Calculated properties

α-cristobalite SiO<sub>2</sub>(101) slab bearing 4.9 single silanols (≡Si-OH) per square nanometer of surface, band of the symmetric Si-C stretch of CH3 bonded to Si (mixed with the symmetric Si-O stretch of O bonded to two Si; one mode per cell) at the reacting site before the step O-SiMe3* + WF6 → O-WF5* + SiMe3F (earlier: SiMe3(NMe2) binds at O-H and loses NMe2 as HNMe2), 1.6 nm² cell / DFT (PBEsol) (remark: not checked against measurements; less sure, as it couples to atoms that were held; rough, from few k-points) / infrared intensity (per cell, summed over both in-plane directions): 9.0 km/mol